## Si3Ge (P-4m2) with Mn on 6.25% of the Ge sites (7.5×10²⁰ cm⁻³), ordered alloy, periodic array of neutral dopants, at the undoped r2SCAN lattice, site symmetry -42m
r2SCAN results
remark: not checked against measurements
mean nearest-neighbor distance of Mn: 2.410 Å
displacement of Mn from the lattice site: 0.00 Å
magnetic moment per dopant: 3 μB
mean nearest-neighbor distance of the replaced atom in the undoped host: 2.396 Å